Formula	Theory	Remark	Result
a single Mo adatom on W(110) with Cu in a quarter of its top layer	RPBE	not checked against measurements; the added element's arrangement is assumed	hopping diffusion barrier in the easiest direction 1.106 eV; barrier for exchange with a surface atom 0.980 eV
isolated W adatom on the clean (001) surface of tetragonal β-Mo2N-type W2N	RPBE	the same calculation in r2SCAN+rVV10 missed its lab check on barriers; the adatom is metastable, as it's lower once it enters or rearranges the surface; it may sink or react before it hops; the surface is metastable, as it has a lower form	hopping diffusion barrier in the easiest direction 1.312 eV